* NiAs-type SnPt, Au replacing Pt, 1 in 16: PBE substitution energy 0.80 eV
* ordered Mg$_{0.5}$Zn$_{0.5}$O(11$\bar{2}$0) (P3m1), 6.6 Å film: BLYP (remark: doubtful: it includes the strain energy of another functional's geometry) surface energy 1.03 J/m²